{"formula": "FeLaNi2", "sg": "R-3m", "xc": "r2SCAN", "average QTAIM atomic volume of La [Å3]": 22.8, "average QTAIM atomic volume of Fe [Å3]": 15.8, "average QTAIM atomic volume of Ni [Å3]": 16.4}
{"formula": "CaFeGe", "sg": "P4/nmm", "xc": "r2SCAN", "average QTAIM atomic volume of Ca [Å3]": 14.8, "average QTAIM atomic volume of Fe [Å3]": 14.8, "average QTAIM atomic volume of Ge [Å3]": 30.7}
{"formula": "Sr2ZnGa5", "sg": "Cmcm", "xc": "r2SCAN", "average QTAIM atomic volume of Sr [Å3]": 19.7, "average QTAIM atomic volume of Zn [Å3]": 25.1, "average QTAIM atomic volume of Ga [Å3]": 23.4}
{"formula": "Au6RhZn12", "sg": "R-3m", "xc": "r2SCAN", "average QTAIM atomic volume of Rh [Å3]": 15.3, "average QTAIM atomic volume of Au [Å3]": 21.4, "average QTAIM atomic volume of Zn [Å3]": 13.6}
{"formula": "ScHfGa3", "sg": "Cmcm", "xc": "r2SCAN", "average QTAIM atomic volume of Sc [Å3]": 12.0, "average QTAIM atomic volume of Hf [Å3]": 16.7, "average QTAIM atomic volume of Ga [Å3]": 20.1}
{"formula": "HgC3NH4Br2", "sg": "P-1", "xc": "r2SCAN+rVV10", "average QTAIM atomic volume of N [Å3]": 14.4, "average QTAIM atomic volume of H [Å3]": 6.7, "average QTAIM atomic volume of Hg [Å3]": 22.4, "average QTAIM atomic volume of C [Å3]": 9.3, "average QTAIM atomic volume of Br [Å3]": 36.0}
{"formula": "Co5Fe2Hf2", "sg": "Fmmm", "xc": "r2SCAN", "average QTAIM atomic volume of Hf [Å3]": 13.2, "average QTAIM atomic volume of Fe [Å3]": 12.2, "average QTAIM atomic volume of Co [Å3]": 13.5}
{"formula": "Na2MgSn", "sg": "P63/mmc", "xc": "r2SCAN", "average QTAIM atomic volume of Na [Å3]": 11.4, "average QTAIM atomic volume of Mg [Å3]": 13.2, "average QTAIM atomic volume of Sn [Å3]": 74.3}
{"formula": "Pt2Ru", "sg": "I4/mmm", "xc": "r2SCAN", "average QTAIM atomic volume of Ru [Å3]": 12.9, "average QTAIM atomic volume of Pt [Å3]": 15.6}
{"formula": "Ti4Rh7Si6", "sg": "Im-3m", "xc": "r2SCAN", "average QTAIM atomic volume of Ti [Å3]": 9.9, "average QTAIM atomic volume of Rh [Å3]": 17.4, "average QTAIM atomic volume of Si [Å3]": 13.2}
{"formula": "Cl5Pu2", "sg": "C2/c", "xc": "r2SCAN+U", "average QTAIM atomic volume of Pu [Å3]": 21.3, "average QTAIM atomic volume of Cl [Å3]": 28.0}
{"formula": "AuCu2Ti3", "sg": "P4mm", "xc": "r2SCAN", "average QTAIM atomic volume of Ti [Å3]": 12.2, "average QTAIM atomic volume of Cu [Å3]": 16.4, "average QTAIM atomic volume of Au [Å3]": 20.8}
{"formula": "Ca2N4RbRe", "sg": "Pmn21", "xc": "r2SCAN", "average QTAIM atomic volume of Rb [Å3]": 24.9, "average QTAIM atomic volume of Ca [Å3]": 14.0, "average QTAIM atomic volume of Re [Å3]": 13.6, "average QTAIM atomic volume of N [Å3]": 19.5}
{"formula": "GeMg5Rh6", "sg": "Immm", "xc": "r2SCAN", "average QTAIM atomic volume of Mg [Å3]": 5.1, "average QTAIM atomic volume of Rh [Å3]": 22.4, "average QTAIM atomic volume of Ge [Å3]": 13.3}
{"formula": "Ba6BiP3", "sg": "P21/m", "xc": "r2SCAN+rVV10", "average QTAIM atomic volume of Ba [Å3]": 33.1, "average QTAIM atomic volume of Bi [Å3]": 60.8, "average QTAIM atomic volume of P [Å3]": 47.4}
{"formula": "C13H20BrNO4", "sg": "P-1", "xc": "r2SCAN+rVV10", "average QTAIM atomic volume of C [Å3]": 8.0, "average QTAIM atomic volume of H [Å3]": 6.3, "average QTAIM atomic volume of O [Å3]": 15.4, "average QTAIM atomic volume of N [Å3]": 10.4, "average QTAIM atomic volume of Br [Å3]": 36.2}
{"formula": "Ba3N2", "sg": "P-3m1", "xc": "r2SCAN+rVV10", "average QTAIM atomic volume of Ba [Å3]": 35.0, "average QTAIM atomic volume of N [Å3]": 19.9}
{"formula": "BeFe2Ti3", "sg": "P4/mmm", "xc": "r2SCAN", "average QTAIM atomic volume of Ti [Å3]": 10.1, "average QTAIM atomic volume of Fe [Å3]": 16.7, "average QTAIM atomic volume of Be [Å3]": 12.3}
{"formula": "In3Pd2Sr", "sg": "C2/m", "xc": "r2SCAN", "average QTAIM atomic volume of Sr [Å3]": 20.2, "average QTAIM atomic volume of Pd [Å3]": 25.0, "average QTAIM atomic volume of In [Å3]": 23.2}
{"formula": "CFe2Ge2YZr", "sg": "Cm", "xc": "r2SCAN", "average QTAIM atomic volume of Y [Å3]": 14.3, "average QTAIM atomic volume of Zr [Å3]": 14.4, "average QTAIM atomic volume of Fe [Å3]": 12.5, "average QTAIM atomic volume of Ge [Å3]": 21.1, "average QTAIM atomic volume of C [Å3]": 13.6}
{"formula": "Fe5IrPt4", "sg": "Pmmm", "xc": "r2SCAN", "average QTAIM atomic volume of Fe [Å3]": 9.8, "average QTAIM atomic volume of Ir [Å3]": 17.3, "average QTAIM atomic volume of Pt [Å3]": 17.9}
{"formula": "PmSCl", "sg": "P21/c", "xc": "r2SCAN+rVV10", "average QTAIM atomic volume of Pm [Å3]": 18.2, "average QTAIM atomic volume of S [Å3]": 29.9, "average QTAIM atomic volume of Cl [Å3]": 30.7}
{"formula": "Ni2Pu2Sn", "sg": "P4/mbm", "xc": "r2SCAN", "average QTAIM atomic volume of Pu [Å3]": 20.8, "average QTAIM atomic volume of Ni [Å3]": 16.3, "average QTAIM atomic volume of Sn [Å3]": 24.9}
{"formula": "Au3GaSb", "sg": "P21/m", "xc": "r2SCAN", "average QTAIM atomic volume of Au [Å3]": 24.8, "average QTAIM atomic volume of Ga [Å3]": 16.3, "average QTAIM atomic volume of Sb [Å3]": 25.2}
{"formula": "CsKCN2", "sg": "Cm", "xc": "r2SCAN", "average QTAIM atomic volume of Cs [Å3]": 35.6, "average QTAIM atomic volume of K [Å3]": 22.3, "average QTAIM atomic volume of C [Å3]": 7.2, "average QTAIM atomic volume of N [Å3]": 22.3}
{"formula": "C4H12BN", "sg": "P-1", "xc": "r2SCAN+rVV10", "average QTAIM atomic volume of C [Å3]": 8.6, "average QTAIM atomic volume of H [Å3]": 6.7, "average QTAIM atomic volume of B [Å3]": 2.7, "average QTAIM atomic volume of N [Å3]": 11.4}
{"formula": "K4O21Te2U5", "sg": "P-1", "xc": "r2SCAN", "average QTAIM atomic volume of K [Å3]": 19.8, "average QTAIM atomic volume of U [Å3]": 14.4, "average QTAIM atomic volume of Te [Å3]": 22.6, "average QTAIM atomic volume of O [Å3]": 16.5}
{"formula": "BiIn2S6Sc", "sg": "P21/m", "xc": "r2SCAN+rVV10", "average QTAIM atomic volume of Bi [Å3]": 22.7, "average QTAIM atomic volume of Sc [Å3]": 10.6, "average QTAIM atomic volume of In [Å3]": 15.1, "average QTAIM atomic volume of S [Å3]": 28.6}
{"formula": "IrMg4Pt2", "sg": "R-3m", "xc": "r2SCAN", "average QTAIM atomic volume of Mg [Å3]": 5.9, "average QTAIM atomic volume of Ir [Å3]": 25.5, "average QTAIM atomic volume of Pt [Å3]": 35.5}
{"formula": "ernstburkeite (C2H30MgO18S2)", "xc": "r2SCAN+rVV10", "average QTAIM atomic volume of Mg [Å3]": 4.5, "average QTAIM atomic volume of H [Å3]": 2.8, "average QTAIM atomic volume of C [Å3]": 11.6, "average QTAIM atomic volume of O [Å3]": 19.5, "average QTAIM atomic volume of S [Å3]": 5.2}
{"formula": "SrAgPoF", "sg": "P4/nmm", "xc": "r2SCAN", "average QTAIM atomic volume of Sr [Å3]": 18.6, "average QTAIM atomic volume of Ag [Å3]": 21.9, "average QTAIM atomic volume of Po [Å3]": 40.5, "average QTAIM atomic volume of F [Å3]": 14.9}
{"formula": "monoclinic NbNdO4", "xc": "r2SCAN", "average QTAIM atomic volume of Nd [Å3]": 15.7, "average QTAIM atomic volume of Nb [Å3]": 9.9, "average QTAIM atomic volume of O [Å3]": 13.7}